DFT results

## Si diffusion along the Σ13 (31-40)[0001] symmetric tilt grain boundary in hcp Ru
RPBE results
remark: the same calculation in r2SCAN missed its lab check
relative stability of substitutional Si (energy above the lowest-energy Si state there): 0.00 eV
energy of the Si_Ru–V_Ru pair relative to the most stable Si state there: 1.06 eV
interstitial or interstitialcy Si defect energy, with the most stable Si state there as zero: 1.20 eV

## Si diffusion in bulk Mo
RPBE results
remark: the same calculation in r2SCAN missed its lab check
relative stability of substitutional Si (energy above the lowest-energy Si state there): 0.00 eV
energy of the Si_Mo–V_Mo pair relative to the most stable Si state there: 2.60 eV

## Si diffusion along the coincidence interface between Cu (111) and Ru (0001), near-coincidence match 13:12, rotated through 16.1°, Ru layer strained in plane by -2.7% and -2.7%
r2SCAN results
remark: this method missed its lab check; an idealized interface
relative stability of substitutional Si (energy above the lowest-energy Si state there): 0.00 eV
energy of the Si_Cu–V_Cu pair relative to the most stable Si state there: 0.68 eV
interstitial or interstitialcy Si defect energy, with the most stable Si state there as zero: 1.40 eV

## grain-boundary diffusion of Si along the Σ11 (113)[1-10] symmetric tilt boundary of fcc Ir
RPBE results
remark: the same calculation in r2SCAN missed its lab check
relative stability of substitutional Si (energy above the lowest-energy Si state there): 0.00 eV
energy of the Si_Ir–V_Ir pair relative to the most stable Si state there: 1.12 eV

## Si diffusion along the Σ3 (110) twist grain boundary in bcc W
PBEsol results
remark: the same calculation in r2SCAN missed its lab check
relative stability of substitutional Si (energy above the lowest-energy Si state there): 0.00 eV
energy of the Si_W–V_W pair relative to the most stable Si state there: 2.60 eV

## intragranular diffusion of Si in bulk Rh
r2SCAN results
remark: this method missed its lab check
relative stability of substitutional Si (energy above the lowest-energy Si state there): 0.00 eV
energy of the Si_Rh–V_Rh pair relative to the most stable Si state there: 1.71 eV